DFT results

## BaSrMg4Au2Ag2 in Amm2
r2SCAN+SOC results
density of states within about 0.4 eV of the Fermi level: 0.500 states/eV per atom
energy of mixing from BaMg2AuAg and SrMg2AuAg in the I4mm structure: 4.054 meV/atom

## ordered InBr0.5Cl0.5 in Pm, monoclinic
HSE06 results
volume: 32.5 Å³ per atom

## Hf-Ru-Cd compound Hf3RuCd2 in P4/mmm, tetragonal
r2SCAN-L results
volume: 19.7 Å³ per atom

## ordered Ba0.5Ca0.5InAlTe4 in P422, tetragonal, -1% equibiaxial strain in (001)
PBEsol results
theoretical smallest direct gap: 0.911 eV

## Hf-Ir-Rh-Ni compound HfIrRhNi in Pmmm, orthorhombic
r²SCAN results
electron-phonon coupling constant λ: 0.314
electrons' mean free path at 300 K: 7.252 nm

## SrRhGa in P4/nmm, +1.5% biaxial strain in the (001) plane, other dimensions held
PBEsol results
lowest optical phonon at the zone centre (negative if imaginary): 91.15 cm⁻¹

## cesium calcium lanthanum bromide (CsCaLaBr6) in P312, trigonal
PBEsol results
formation energy: -2.12 eV per atom

## Mg-Y-Zn compound Mg2YZn3 in P4/mmm, tetragonal
r²SCAN results
volume: 18.9 Å³ per atom

## YScAg4 in C2/m, +1.5% biaxial strain in the (010) plane
HSE06 results
theoretical band gap: 0.00 eV

## Ag-In compound Ag3In in I4/mmm, tetragonal
MS-PBEl results
density of states within about 0.2 eV of the Fermi level: 0.286 states/eV per atom
mean Fermi velocity: 13.01 10⁵ m/s

## Zn3PCl2I in Pm
PBEsol+D3(BJ) results
volume: 24.4 Å³ per atom

## tin titanium telluride (Sn2TiTe6) in P-3m1, trigonal
PBEsol+DMFT results
largest lasting moment of a d shell in the paramagnet: 0.156 μB
largest instantaneous moment of a d shell: 1.523 μB
mass enhancement of the quasiparticles: 1.061